First-principles data

r2SCAN meta-GGA predicts that Hf4 Pt1 Rh5 (C2/m, monoclinic) has a reflectance (450 nm) of 46 %, a reflectance (550 nm) of 51 %, a reflectance (633 nm) of 52 % and a reflectance (650 nm) of 52 %. r2SCAN meta-GGA predicts that Al11 Rh1 Y1 (C2/m, monoclinic) has a reflectance (450 nm) of 70 %, a reflectance (550 nm) of 72 %, a reflectance (633 nm) of 74 % and a reflectance (650 nm) of 75 %.